According to LDA, a Zn_Cd center in CdInAsS [R3m, No. 160] (1 in 7) (remark: doubtful: it includes the strain energy of another functional's geometry) has a substitution energy of -0.11 eV.

At the r²SCAN level, Pb substituting for Ga in LaGaAl [P63/mmc] (1 in 8) shows a substitution energy of 0.34 eV.

According to HSE, a Ge_Bi center in La₃BiO [R3̄m, No. 166] (1 in 7) has a substitution energy of 0.44 eV.

According to r²SCAN, Zn substituting for Pd in YPt5Pd2 [Pbam] (1 in 8) has a substitution energy of -0.86 eV.